DFT results

| crystal | space group | system | functional | result |
|---|---|---|---|---|
| Ba2Ag2Bi2SeS5 | Pm | - | MACE-MPA-0+D3(BJ) (machine-learned potential) | formation energy from the elements -0.98 eV atom⁻¹ |
| rhombohedral ordered LiCd0.5Zn0.5As | R3m | on the lattice of Li2CdZnP2 | M06-SX | computed band gap 1.46 eV |
| Au5Ag | P-62m | - | PET-OMAD-S (machine-learned potential) | cell volume per atom 16.9 Å^3/atom |
| trigonal S1 Ti2 | P-3m1 | on the lattice of Hf2S | LAK | density of states within about 0.2 eV of the Fermi energy 0.548 states/eV per atom; mean Fermi speed 2.194 10⁵ m/s |